DFT results

Within DFT-PBEsol, orthorhombic Pd₂MgSi₂ (Cmcm, No. 63) is found to have a near-Fermi-level density of states (DOS, window half-width ≈ 0.4 eV) of 0.299 states/eV per atom.
Within MGGAC, Cd2In3MnS8 (R-3m) is found to have a near-Fermi-level density of states (DOS, window half-width ≈ 0.4 eV) of 0.148 states/eV per atom, a spin polarisation near the Fermi level of 99.83 % and a largest atomic spin magnetic moment of 4.052 μ_B.